Relaxed structures from a DFT study of the reaction B-O + CH3OH → B-OCH3 + H-O of one molecule with one B-O bond in borophosphosilicate glass with three B and two P to 14 Si (modelled as Si28B6P4O75)

They can include metastable forms, forms that only their symmetry keeps from distorting, and reference structures, such as a clean host or a free molecule. Many lattices were held, and may come from another functional. Learned potentials proposed many of the starting structures, and made any amorphous part.

A cell of the film after the reaction (6 B, 1 C, 4 H, 76 O, 4 P and 28 Si atoms), relaxed in r2SCAN+rVV10:
119
Lattice="11.586 -0.1033 0.2494 -0.1051 11.793 0.2544 0.2481 0.2535 11.7058" pbc="T T T"
O 8.585 1.137 0.31
Si 7.492 2.345 0.324
O 2.274 8.497 0.537
Si 1.92 6.89 0.755
O 6.104 1.732 0.92
O 1.808 10.92 0.869
O 0.342 6.744 0.98
O 9.689 7.996 1.067
O 7.969 3.571 1.233
B 6.031 7.758 1.288
Si 5.536 10.414 1.274
O 7.135 10.709 1.268
O 5.311 8.867 1.674
O 9.65 5.447 1.85
Si 10.466 6.812 1.866
O 11.497 0.482 1.989
O 2.779 6.286 1.974
O 2.43 1.09 2.132
O 6.268 6.819 2.243
Si 1.262 11.71 2.193
Si 5.524 1.188 2.318
O 10.211 2.81 2.298
Si 9.106 3.998 2.293
O 4.889 11.444 2.353
Si 10.438 1.321 2.88
O 4.36 2.159 2.863
O 9.08 0.42 2.964
B 3.05 1.847 3.063
O 10.723 7.323 3.419
O 1.231 10.656 3.397
O 6.639 1.251 3.48
Si 2.831 6.287 3.596
O 8.403 4.089 3.745
Si 5.85 7.036 3.809
O 4.248 6.922 3.989
O 1.492 7.162 4.016
Si 7.893 0.439 4.067
O 2.414 2.284 4.178
O 2.68 4.864 4.3
O 11.458 5.049 4.258
O 10.928 1.472 4.437
P 11.599 6.49 4.438
O 6.297 8.476 4.359
O 6.673 5.931 4.623
B 1.292 10.355 4.725
O 7.31 10.766 4.743
Si 7.645 4.717 5.015
Si 2.835 3.514 5.15
O 0.254 9.659 5.257
O 8.468 1.205 5.372
Si 6.36 9.67 5.423
O 2.366 10.756 5.463
O 4.373 3.466 5.622
O 6.748 3.582 5.713
Si 9.994 1.558 5.758
O 11.191 7.036 5.821
O 4.884 10.244 5.756
O 8.773 5.209 6.088
B 5.57 3.098 6.169
H 5.319 7.455 6.239
O 1.831 3.388 6.421
O 10.074 2.958 6.52
Si 3.557 10.706 6.532
O 3.288 7.546 6.61
Si 11.601 8.406 6.62
O 10.518 0.399 6.784
H 4.584 5.94 6.767
O 7.004 9.167 6.812
C 4.575 7.028 6.903
O 3.853 0.344 6.958
O 5.613 2.216 7.205
Si 9.478 4.284 7.217
O 1.218 8.344 7.366
O 10.278 8.72 7.479
O 0.957 1.157 7.747
B 2.586 8.182 7.663
Si 1.704 2.624 7.84
O 3.18 9.702 7.801
H 4.877 7.278 7.924
Si 4.437 1.444 7.995
O 10.764 4.978 7.957
P 11.075 0.538 8.246
O 8.366 3.97 8.325
O 3.172 2.35 8.432
Si 7.146 9.391 8.394
H 2.941 10.034 8.729
O 8.543 10.149 8.703
O 0.788 3.498 8.838
Si 10.045 9.588 8.8
O 11.142 10.819 8.887
O 5.846 4.457 8.96
O 2.826 7.716 8.984
O 5.935 10.301 8.967
O 3.567 5.141 9.093
O 0.995 5.906 9.063
O 7.143 7.961 9.132
O 10.276 1.32 9.176
O 5.087 0.838 9.327
P 11.504 4.681 9.318
B 4.888 5.318 9.408
Si 7.385 4.311 9.535
Si 2.497 6.281 9.572
Si 5.866 11.421 10.144
O 5.233 6.42 10.172
O 10.22 8.708 10.152
O 2.411 10.344 10.237
O 7.728 5.716 10.296
Si 6.747 7.001 10.365
O 10.65 4.609 10.491
O 7.387 11.819 10.526
O 7.391 3.086 10.553
O 2.548 6.296 11.173
O 5.165 10.881 11.5
Si 10.38 9.317 11.641
O 0.366 9.731 11.625
P 1.884 10.013 11.561
O 6.765 7.873 11.722
O 9.606 10.721 11.702
Si 8.322 11.68 11.846
